Computed values

At the r²SCAN level, Sc6Co2H [P21/c] shows a theoretical density of 4.00 g/cm³, an energy above the convex hull of competing phases of 41 meV per atom, a crystal binding energy relative to isolated atoms of 4.21 eV atom⁻¹ and a total density of states (TDOS) at E_F of 0.89 per eV per atom.
At the r²SCAN level, MgCd2Se2S [Cmc21] shows a theoretical density of 4.55 g/cm³, an energy above the convex hull of competing phases of 34 meV per atom and a crystal binding energy relative to isolated atoms of 3.01 eV atom⁻¹.
According to r²SCAN, TiV6Cr [Pm-3] has a theoretical density of 6.10 g/cm³, an energy above the convex hull of competing phases of 103 meV per atom, a crystal binding energy relative to isolated atoms of 4.43 eV atom⁻¹ and a total density of states (TDOS) at E_F of 0.67 per eV per atom.
At the vdW-DF3-opt2 level, Sb2SiTe4 [R-3m] shows a theoretical density of 6.15 g/cm³ and an energy above the convex hull of competing phases of 69 meV per atom.
According to rev-vdW-DF2, ilmenite-type LiNbO3 [R-3] has a theoretical density of 4.39 g/cm³ and an energy above the convex hull of competing phases of 28 meV per atom. In experiments on LiNbO3 (trigonal 3m, R3c), the density is 4.64 g/cm³ (single crystal).
At the r²SCAN level, Cr3N2 [R-3c] shows a theoretical density of 6.21 g/cm³, an energy above the convex hull of competing phases of 233 meV per atom, a crystal binding energy relative to isolated atoms of 4.46 eV atom⁻¹ and a total density of states (TDOS) at E_F of 0.36 per eV per atom.
At the r2SCAN+rVV10 level, La3GeN [Pm-3m] shows a theoretical density of 6.65 g/cm³, an energy above the convex hull of competing phases of 38 meV per atom, a crystal binding energy relative to isolated atoms of 5.37 eV atom⁻¹ and a total density of states (TDOS) at E_F of 0.60 per eV per atom.
At the r²SCAN level, Cd2Zn2TeSe3 [C2] shows a theoretical density of 5.53 g/cm³, an energy above the convex hull of competing phases of 27 meV per atom and a crystal binding energy relative to isolated atoms of 2.60 eV atom⁻¹.
According to r2SCAN+rVV10, Ag2ZnSiO4 [Pc] has a theoretical density of 6.06 g/cm³, an energy above the convex hull of competing phases of 10 meV per atom and a crystal binding energy relative to isolated atoms of 4.66 eV atom⁻¹.
According to HSE, Te3Se [C2/m] has a theoretical density of 6.60 g/cm³ and an energy above the convex hull of competing phases of 185 meV per atom.
At the r2SCAN+rVV10 level, LaAgZnAs2 [P2/m] shows a theoretical density of 6.85 g/cm³, an energy above the convex hull of competing phases of 8 meV per atom and a crystal binding energy relative to isolated atoms of 3.87 eV atom⁻¹.
At the rev-vdW-DF2 level, hexagonal antiperovskite Ba3BiN shows a theoretical density of 6.31 g/cm³ and an energy above the convex hull of competing phases of -143 meV per atom.
According to r2SCAN+rVV10, Hg3In2Se6 [R3] has a theoretical density of 6.83 g/cm³, an energy above the convex hull of competing phases of 22 meV per atom and a crystal binding energy relative to isolated atoms of 2.59 eV atom⁻¹.
According to r²SCAN, Ta3Si2 [P4/mbm] has a theoretical density of 12.74 g/cm³, an energy above the convex hull of competing phases of 44 meV per atom, a crystal binding energy relative to isolated atoms of 7.25 eV atom⁻¹ and a total density of states (TDOS) at E_F of 0.57 per eV per atom.
According to r²SCAN, Re2Tc [R-3m] has a theoretical density of 17.89 g/cm³, an energy above the convex hull of competing phases of 15 meV per atom, a crystal binding energy relative to isolated atoms of 7.10 eV atom⁻¹ and a total density of states (TDOS) at E_F of 0.93 per eV per atom.
According to r2SCAN+U, GaNbO4 [I41md] has a theoretical density of 5.77 g/cm³ and an energy above the convex hull of competing phases of 52 meV per atom.